First-principles data

Crystal  Case  Functional  Remark  Binding energy (positive if bound) relative to 2 separate atoms of interstitial F 3.8 Å into the amorphous SiO2 (Fermi level at the VBM of amorphous InGaZnO4) [eV]
O vacancy with 2 added F atoms near the amorphous SiO2/amorphous InGaZnO4 interface  depth in a-SiO2 = 0.3 Å, relative to interface 1  r2SCAN  one site in one model; a nearby site is lower; a lower state of another sort isn't counted; includes a wider rearrangement of the stack; not checked against measurements  3.90